Q: What does r2SCAN give for NaGdAg3Ir3S8O32 (#5)?
A: The volume is 12.6 Å³ per atom.

Task: estimate the r2SCAN+rVV10 result for RaNbO3 (radium niobium oxide) (#194).
Answer: density 8.16 g/cm³, energy above competing phases 50 meV/atom and cohesive energy 6.44 eV/atom

Q: What does HSE06 with spin-orbit coupling where it matters, at 300 K give for benitoite-type BaSi4O9?
A: The density-of-states mass of the electrons in HSE06 is 0.61 mₑ.

Q: What does r2SCAN+rVV10 give for a neutral copper-site vacancy in CuMg2InSe4 (copper magnesium indium selenide) (#8) (copper chemical potential at its upper limit)?
A: The formation energy is 0.44 eV.

Q: What does r2SCAN give for a (1 0 0)-oriented surface of CsTlZrF8 (cesium thallium zirconium fluoride) (#15)?
A: The surface energy is 0.19 J/m².

Task: estimate the r2SCANh result for NbPtAl intermetallic (#216).
Answer: volume 18.3 Å³ per atom

Q: What does r2SCAN give for Bi3Ba8SbSe2 (#5)?
A: The density is 5.84 g/cm³, the energy above competing phases is 4 meV/atom and the cohesive energy is 3.74 eV/atom.

Q: What does r2SCAN+rVV10 give for Mn2TaSi (manganese tantalum silicide) (#225)?
A: The formation energy is -0.30 eV per atom.

Task: estimate the LDA result for a neutral gallium-site vacancy in GaTh2N2 (gallium thorium nitride) (#129) (gallium chemical potential at its upper limit).
Answer: formation energy 0.75 eV

Task: estimate the r2SCAN result for ScHf3N4 (scandium hafnium nitride) (#65).
Answer: elongation of the equilibrium shape 1.01, flatness of the equilibrium shape 1.01, mean surface energy of the equilibrium shape 1.66 J/m², formation energy of a 5 nm particle -1.830 eV per atom and sphericity of the equilibrium shape 0.81

Q: What does r2SCAN give for MnNiAl2 intermetallic (#123)?
A: The density is 5.48 g/cm³, the energy above competing phases is 9 meV/atom, the cohesive energy is 4.26 eV/atom and the states at Fermi level is 0.46 per eV per atom.

Q: What does r2SCAN give for CoRhPt (P3m1)?
A: The formation energy is -0.03 eV per atom.

Task: estimate the r2SCAN+U result for a neutral oxygen-site vacancy in Ti2Al6Mg6BaO20 (#148).
Answer: change of the net moment by a vacancy 0.00 μB

Task: estimate the r2SCAN result for NiCo4Te4 (nickel cobalt telluride) (#2).
Answer: bulk modulus 62 GPa

Task: estimate the r2SCAN+rVV10 result for a (1 1 0)-oriented chalcopyrite BeSiN2 surface.
Answer: surface energy 2.96 J/m²

Q: What does r2SCAN+rVV10 give for MgAl4As4Te (Pca21)?
A: The density is 3.80 g/cm³, the energy above competing phases is 39 meV/atom and the cohesive energy is 3.81 eV/atom.

Q: What does r2SCAN+rVV10 give for AgGa2Te4 (R-3m)?
A: The volume is 30.2 Å³ per atom.

Task: estimate the the study of doping limits (r2SCAN, against HSE06's band edges) result for Sr3Be2O3Te2 (R32).
Answer: p-type doping limit above the valence-band top -0.14 eV and n-type doping limit below the conduction-band bottom -0.67 eV

Task: estimate the r2SCAN result for Mn2As (manganese arsenide) (#129).
Answer: density 6.52 g/cm³, energy above competing phases -2 meV/atom, cohesive energy 3.47 eV/atom and states at Fermi level 0.42 per eV per atom

Task: estimate the r2SCAN result for SnIrO4 (tin iridium oxide) (#65).
Answer: bulk modulus 237 GPa

Task: estimate the r2SCAN result for CaAg5Al7 intermetallic (#44).
Answer: volume 17.7 Å³ per atom

Q: What does HSE06 give for Bi3SbTe6 (#166)?
A: The calculated least direct gap is 0.71 eV.

Q: What does HSE06 give for Cu6PtO8 (copper platinum oxide) (#12)?
A: The calculated band gap is 0.95 eV.

Q: What does HSEsol give for Mg26AgSe26At (#216)?
A: The volume is 26.3 Å³ per atom.